Within MGGAC, trigonal Ag$_{2}$GeSTe$_{2}$ (space group No. 156) is found to have a density of states within about 0.2 eV of the Fermi level of 0.612 states/eV per atom.

Within LDA, orthorhombic AlCuNi$_{2}$ (space group No. 47) is found to have a volume of 10.8 Å³ per atom.

Within r2SCAN, tetragonal Cu$_{2}$RuW (space group No. 139) is found to have a phonon-limited resistivity at 300 K of 18.2 μΩ cm.

ScAl3 (space group R-3m) was studied in revTPSS, where its density of states within about 0.4 eV of the Fermi level equals 0.336 states/eV per atom.

Within GLLB-SC, SiBr4 (space group I-42m) is found to have a computed band gap of 7.12 eV.

Within HSE06+D3(BJ), NaTaOCl4 (space group C2) (remark: doubtful) is found to have a hole mass (harmonic mean over directions) of 2.620 m_e.

4H-Ag (space group P63/mmc) (+1% biaxial strain in the (0001) plane) was studied in optB88-vdW, where its lowest optical phonon at the zone centre (negative if imaginary) equals 50.82 cm⁻¹.

Within BLYP, Ag3TaSSe3 (space group R3m) (-2.25% biaxial strain in the (0001) plane) is found to have a computed smallest direct gap of 2.124 eV.

orthorhombic AlY$_{2}$Si$_{2}$ (space group No. 71) was studied in r2SCAN+SOC, where its formation energy equals -0.79 eV per atom.

trigonal Hg$_{3}$SbAs$_{2}$P$_{3}$ (space group No. 157) was studied in r2SCAN+D3(BJ), where its volume equals 26.4 Å³ per atom.

In experiments on AlLiO2 (phase not stated), the formation enthalpy is -1190 kJ/mol (298 K). Within r2SCAN, beta-AlLiO$_{2}$ is found to have a formation energy of -2.96 eV per atom.

Within AM05, FrGaO2 (space group I-42d) is found to have a hole mass (harmonic mean over directions) of 2.359 m_e.

As measured, Mg0.5Zn0.5O (alloy) has a band gap of 4.5 eV (film, metastable solid solution). Within mTASK, rhombohedral ZnMgO$_{2}$ (space group No. 166) is found to have a computed band gap of 4.49 eV.

Within r2SCAN0, MgLi2SiTe4 (space group I-42m, #121) (+1% uniaxial strain along [100]) is found to have a computed band gap of 3.10 eV.

rhombohedral Al$_{2}$InSc$_{4}$N$_{7}$ (space group No. 160) was studied in r2SCAN, where its volume equals 10.7 Å³ per atom.

Within r2SCAN, Be2Cd2SeS3 (space group Pm) is found to have a density of 4.344 g/cm³, a mean distance to the nearest neighbour of 2.220 Å, a lattice constant a of 5.436 Å, a lattice constant b of 3.783 Å, a lattice constant c of 7.770 Å and a β of the conventional cell of 90.49 °.

trigonal Ga$_{4}$N$_{3}$As (space group No. 156) was studied in HSE06, where its density of states within about 0.2 eV of the Fermi level equals 0.041 states/eV per atom.

CaGa2As2O7 (space group R32) was studied in PBEsol, where its mean electronic relative permittivity equals 3.424, its long-wavelength refractive index (mean over directions) equals 1.850 and its birefringence (extraordinary less ordinary index) equals -0.122.

PNO (space group I212121) was studied in AFQMC, where its cohesive energy equals 4.936 eV/atom.

Within r2SCAN+D3(BJ), orthorhombic Cd$_{4}$STe$_{3}$ (space group No. 38) is found to have a volume of 32.1 Å³ per atom.

MnNi5 (space group Cmmm) was studied in OFR2, where its density of states within about 0.2 eV of the Fermi level equals 0.865 states/eV per atom, its spin polarisation near the Fermi level equals -42.11 % and its largest spin moment on one atom equals 3.411 μB.

As measured, GaTe (monoclinic, C2/m) has a density of 5.44 g/cm³. Within r2SCAN+D3(BJ), rhombohedral GaTe (space group No. 166) is found to have a lattice constant a of 4.084 Å, a lattice constant c of 25.30 Å, a density of 5.380 g/cm³, a mean distance to the nearest neighbour of 2.541 Å, a shortest distance from Te to its first shell of neighbours of 2.666 Å and a longest distance from Te to its first shell of neighbours of 2.666 Å.

Within r2SCAN+D3(BJ), CdI2-type SnSe$_{2}$ (+4.5% uniaxial strain along [11-20], other dimensions held) is found to have an energy relative to the unstrained cell of 16.39 meV/atom and a uniaxial stress, positive in tension of 4.168 GPa.

Within r2SCAN, tetragonal SnCdK$_{2}$S$_{4}$ (space group No. 121) is found to have a lowest optical phonon at the zone centre (negative if imaginary) of 67.10 cm⁻¹, a mean electronic relative permittivity of 4.492, a long-wavelength refractive index (mean over directions) of 2.119 and a birefringence (extraordinary less ordinary index) of 0.275.